{"formula": "tetragonal Hf2WGa2", "sg": "P4/mbm", "xc": "LDA", "DOS within ~0.2 eV of E_F [states/eV per atom]": 0.522}
{"formula": "monoclinic Au3GaSn", "sg": "P2_1/m", "case": "(010) surface, 4.2 Å thick film", "xc": "PBEsol", "DOS within ~0.2 eV of E_F [states/eV per atom]": 0.428}
{"formula": "monoclinic Fe5Ni7", "sg": "C2/m", "case": "(100) surface, 10.5 Å thick film", "xc": "WC", "DOS within ~0.2 eV of E_F [states/eV per atom]": 0.939, "spin polarization around the Fermi energy [%]": -60.77, "maximum atom-resolved spin moment [μB]": 3.107}
{"formula": "rhombohedral Hf4C3", "sg": "R-3m", "case": "(10-11) surface, 8.5 Å thick film", "xc": "r²SCAN", "DOS within ~0.2 eV of E_F [states/eV per atom]": 0.633}
{"formula": "tetragonal V3Te2", "sg": "I4/mmm", "case": "sheet, number of layers: 2", "xc": "LDA", "DOS within ~0.2 eV of E_F [states/eV per atom]": 0.744}
{"formula": "Co2Ni7", "case": "(11-20) film, ~8 Å thick ({211} of the parent cubic lattice), outermost Ni replaced by Fe", "xc": "PBEsol", "DOS within ~0.2 eV of E_F [states/eV per atom]": 1.250, "spin polarization around the Fermi energy [%]": -70.26, "maximum atom-resolved spin moment [μB]": 2.863}
{"formula": "rhombohedral SrCa8Pd6", "sg": "R-3", "case": "(0001) surface, 12.0 Å thick film", "xc": "SCAN+rVV10", "DOS within ~0.2 eV of E_F [states/eV per atom]": 0.459}
{"formula": "tetragonal Rh5Pt4", "sg": "I4/mmm", "case": "(001) surface, 7.7 Å thick film", "xc": "HSE06", "DOS within ~0.2 eV of E_F [states/eV per atom]": 1.015}
{"formula": "tetragonal YPt3P", "sg": "I4mm", "xc": "r²SCAN", "DOS within ~0.2 eV of E_F [states/eV per atom]": 0.359}
{"formula": "trigonal Zr3RuRh2", "sg": "P-3m1", "case": "(10-10) surface, 15.9 Å thick film", "xc": "HSE06", "DOS within ~0.2 eV of E_F [states/eV per atom]": 0.603}
{"formula": "WRu3", "sg": "I4/mmm", "case": "(100) surface, 3.8 Å film", "xc": "r²SCAN", "DOS within ~0.2 eV of E_F [states/eV per atom]": 1.514}
{"formula": "rhombohedral Co3Pt3Ni", "sg": "R3m", "xc": "PBEsol", "DOS within ~0.2 eV of E_F [states/eV per atom]": 1.048, "spin polarization around the Fermi energy [%]": -58.87, "maximum atom-resolved spin moment [μB]": 1.936}